Simulation summary

wurtzite beryllium selenide by DFT-r2SCAN -> energy above hull (E<sub>hull</sub>) 7 meV per atom, cohesive energy 4.09 eV per atom, ρ 4.24 g/cm³; vs measured: BeSe (F-43m): cohesive energy 725 kJ/mol (heats of formation); BeSe (zincblende, F-43m): density 4.32 g/cm³ (calculated (X-ray) density)
Mg<sub>2</sub>Rh<sub>5</sub>GaB<sub>2</sub> in P4/mbm, Mg 2p core level, reference: magnesium, in space group 194 by DFT-r2SCAN -> XPS binding energy referenced to E<sub>F</sub> 49.07 eV, XPS binding energy shift -0.43 eV, initial-state CLS -1.00 eV, core-hole screening contribution to the binding energy shift 0.57 eV